| Compound | Space group | Method | net spin moment [μB/atom] |
|---|---|---|---|
| Mg₂Mo₃O₈ | No. 160 | r2SCAN meta-GGA | 0.00 |
| Be3GePN5 | P1 | r2SCAN meta-GGA | 0.00 |
| GeS | Cmc21 | r²SCAN+D4 | 0.00 |
| BaPtP₂O₇ | No. 12 | r²SCAN+rVV10 | 0.00 |
| Li₃LaAt₆ | No. 12 | r²SCAN+rVV10 | 0.00 |
| YAgO₂ | No. 13 | HSE06 hybrid DFT | 0.00 |
| KFeAlH₆ | No. 12 | r²SCAN+rVV10 | 0.00 |
| Na₃Ca₅Bi₆ | No. 146 | DFT (PBEsol) | 0.00 |